Computed values

Compound	Symmetry	System	Functional	Remark	Result
amorphous indium silicon oxide (In:Si = 14:1 in atomic ratio) with interstitial hydrogen	-	152-atom cell, configuration 2	r2SCAN + transition-state theory	a learned potential made the glass; not checked against measurements	proton/deuteron diffusivity ratio (100 °C) 1.8; proton/deuteron diffusivity ratio (200 °C) 1.5; proton/deuteron diffusivity ratio (300 °C) 1.4; proton/deuteron diffusivity ratio (400 °C) 1.4
the reaction SiHCl3* → SiHCl2* + Cl* on Si-terminated CoSi2(111) precovered with 3.6 CO per nm²	-	1.12 nm² cell	harmonic transition-state theory on rev-vdW-DF2	this method missed its lab check on clean surfaces' barriers	log10 k<sub>fwd</sub> (s⁻¹) at 200 °C -0.1; log10 k<sub>fwd</sub> (s⁻¹) at 300 °C 2.1; log10 k<sub>fwd</sub> (s⁻¹) at 400 °C 3.7; base-10 logarithm of the per-site reverse rate constant in s⁻¹ at 300 °C and unit coverages -1.1; decadic logarithm of the reactive sticking coefficient at 300 °C in the absence of blocking by the layer -10.2
the reaction Al(N(CH3)2)(C2H5)2* → Al(N(CH3)2)(C2H5)* + C2H5* on Al-terminated D023-ZrAl3(110)	-	-	harmonic transition-state theory on rev-vdW-DF2	this method missed its lab check on barriers	log10 k<sub>fwd</sub> (s⁻¹) at 200 °C 11.7; log10 k<sub>fwd</sub> (s⁻¹) at 300 °C 12.1; log10 k<sub>fwd</sub> (s⁻¹) at 400 °C 12.3; base-10 logarithm of the per-site reverse rate constant in s⁻¹ at 300 °C and unit coverages 9.0; log10 of the reactive uptake coefficient per gas-surface collision at T = 300 °C 0.0
OH-terminated α-cristobalite SiO<sub>2</sub>(101) with 4.9 OH nm⁻² as single silanols	-	reaction O-SiH2(NHtBu)* + H2O2 → O-SiH(NHtBu)(OH)* + H2O (oxidant's insertion; following O-H* + SiH2(NHtBu)2 → O-SiH2(NHtBu)* + tBuNH2; the grafted Si is bonded to one O of the surface), cell area 1.63 nm²	rev-vdW-DF2//r2SCAN+rVV10	not checked against measurements	E<sub>ads</sub> before reaction (negative = bound) -0.73 eV; reaction energy from separated reactants to separated products -4.48 eV; net energy change from isolated reactants to isolated products at the most favorable site examined -4.66 eV; net energy change for adsorption plus surface reaction, starting from separated reactants and excluding product desorption -5.22 eV; energy change on desorption of the product molecule (adsorbed → gas) 0.73 eV
pristine Al(111) surface	-	reaction Br* + H* → HBr (ligand's removal by adsorbed hydrogen; following HBr → Br* + H*), 1.10 nm² supercell	RPBE//r2SCAN+rVV10	not checked against measurements	E<sub>a</sub>,fwd, largest local-minimum-to-saddle rise 1.02 eV; reverse barrier from the adsorbed products 0.22 eV; maximum uphill energy along the full pathway through desorption, from any state to any later one 1.02 eV
pristine Mo(110)	-	band of the symmetric Co-C stretch of CH bonded to two C and Co (one mode per cell) at the reacting site after the step CoCp(CO)2 → Co(C5H5)(CO)* + CO*, 1.1 nm² surface cell	r2SCAN+rVV10	such values missed their lab check in r2SCAN+rVV10; the product may have lower forms	harm. freq. 405 cm⁻¹; harmonic vibrational frequency upon H-to-D isotopic substitution 394 cm⁻¹
second intermediate in the aqueous cleavage of the Ge-Ge bond of Ge(OH)2-Ge on an edge of a ten-atom cage cut from germanium and capped with H, as on a (100) face (a cluster model of germanium) by F⁻	-	3 further explicit waters, etchant at 1 mol/L, associative path; at this point: with the bond broken and a new group on the center	ωB97M-V/SMD//B3LYP-D4	-	IAO partial charge of the central Ge 1.38 e; IAO-derived partial atomic charge on the Ge being displaced -0.39 e; Wiberg bond index of the newly formed Ge–F bond 0.60
gas-phase ligand exchange B(CH3)3 + Si(CH3)3(N(CH3)2) → B(CH3)2(N(CH3)2) + Si(CH3)4	-	-	ωB97X-D3(BJ)	-	internuclear separation of the reacting B–C bond in the first reactant 1.58 Å; Mayer bond order of the reacting B-C bond in the first reactant 1.19; B partial charge in the first reactant (Hirshfeld scheme) 0.20 e; bond distance d(Si–N) (reactant 2, reacting bond) 1.74 Å; MBO(Si–N) for the reacting bond in the second reactant 1.07; q(Si) (Hirshfeld, second reactant) 0.41 e
silicon (001) (clean, 2x1 reconstruction)	-	band of the Ge-H stretch of GeH2 bonded to Ge (mixed with the antisymmetric Ge-H stretch of GeH2 bonded to two Ge; the higher in wavenumber of 2 such; one mode per cell) at the reacting site after the step Ge2H6(g) → Ge2H5* + H* (at the two atoms of one dimer (bare Si and bare Ge)), 2.4 nm² surface cell	rev-vdW-DF2	the product may have lower forms	harm. freq. 2045 cm⁻¹
polar orthorhombic HfO<sub>2</sub>	No. 29	complex formed by strontium at the hafnium position and strontium at the hafnium position, charge -1, spin 1/2, about C1 symmetry, nucleus: Hf with 7 O at 2.04 to 2.22 Å, 2.1 Å from the atom with the most spin	hybrid DFT (HSE06)	the electron may be partly the host's own; the isotropic part lacks core polarization	isotropic hyperfine coupling constant of ¹⁷⁷Hf -24.6 MHz; ¹⁷⁷Hf anisotropic hyperfine parameter b (A∥ = a + 2b) 1.03 MHz
Sr-substituted polar orthorhombic Hf<sub>0.75</sub>Zr<sub>0.25</sub>O<sub>2</sub> with Sr on 3.12% of cation sites and 1.56% of the O sites vacant to compensate it	-	σ = 0, Hf<sub>23</sub>Zr<sub>8</sub>SrO<sub>63</sub> SQS (one configuration), homogeneous P reversal through P4_2/nmc	r2SCAN+rVV10	not checked against measurements	energy barrier for polarization reversal 66.2 meV per formula unit; E<sub>reversed</sub> − E<sub>initial</sub> (dopants fixed in place) 29.3 meV per formula unit; switched charge density along c divided by two (P<sub>s</sub>) 49.1 μC/cm²
bare amorphous Al2O3	-	N atom (bonded to H and 2 C, and to Al of the surface) of intact adsorbed HNMe2, coverage 0.90 per nm²	HSE06 ΔSCF on r2SCAN+rVV10 geometries	one small patch, and a learned potential made the glass	binding energy E<sub>b</sub> of the nitrogen 1s level with respect to the vacuum level of the surface without adsorbates (calibrated to one measured line) 406.89 eV